Calculated properties

We ran r²SCAN on Na2ZnSiSe4 (space group I-4, #82) and found that its static relative permittivity is 9.
When Cd2HgZnS4 (space group Pmm2) is calculated with PBEsol (remark: doubtful), the static relative permittivity is 12.
We ran PBEsol on Rb2BiSbO4 (space group C2, #5) (ε_[100] = +1.5%, uniaxial) and found that its static relative permittivity is 11.
We ran r²SCAN on Na3AuS2 (space group R-3c) and found that its static relative permittivity is 7.
We ran PBEsol on Na3AuSe2 (space group R-3c, #167) (lattice parameters set to Na3AuS2 values) and found that its static relative permittivity is 8.
When La5YO9 (space group P3m1) is calculated with PBEsol, the static relative permittivity is 25.
When Lu3ScSe3O4 (space group Amm2, #38) (lattice parameters set to Lu3ScS3O4 values) is calculated with r²SCAN (remark: doubtful: the k-mesh, or the interpolation on it, may be too coarse), the static relative permittivity is 29.
When ZnAlNO (space group Pca21, #29) is calculated with r²SCAN, the static relative permittivity is 9.
We ran N12 on K2Be2PAs (space group P-6m2) (remark: doubtful) and found that its static relative permittivity is 10.
We ran PBEsol on Li2TiN2 (space group P-3m1, #164) and found that its static relative permittivity is 102.
When Na2AsPS4 (space group P1, #1) is calculated with LDA (remark: doubtful), the static relative permittivity is 9.
We ran PBEsol on Ba5P4 (space group Cmce, #64) (-1.5% isotropic strain within the (001) plane) (remark: doubtful) and found that its static relative permittivity is 26.